Crystal, System, Functional, Effective CN of Si, Mean bond length at Si sites [Å], Effective CN of Zr, Mean bond length at Zr sites [Å], Effective CN of Ti, Mean bond length at Ti sites [Å]
t-phase ZrO₂ (space group P42/nmc) with 3.12 cation% Si and 3.12 cation% Ti, "stress-free, one quasi-random Zr30SiTiO64 cell", r2SCAN+rVV10, 4.0, 1.673, 6.5, 2.142, 4.7, 1.923